DFT results

Q: What does HSE06 on r²SCAN geometries give for an In atom (neighbours O at 2.09, 2.12, 2.14 and 2.20 Å; nearest metal Zn at 3.14 Å; 1.98 Å from the defect) at an O vacancy holding one H (charge 0; as H on metal; the missing O was bonded to 2 In and 1 Zn; nearest metals In at 2.0 Å, In at 2.0 Å, Zn at 2.2 Å, Ga at 2.9 Å and Ga at 3.0 Å) in a-InGaZnO4 (remark: a learned potential made the glass; it may ionize in a larger cell; this form is never the stable one in HSE06)?
A: The s-orbital spin population in the atom's PAW sphere is 0.051 electrons, the p-orbital spin population in the atom's PAW sphere is 0.032 electrons and the net spin of d character in the atom's projector augmented-wave sphere is 0.013 electrons.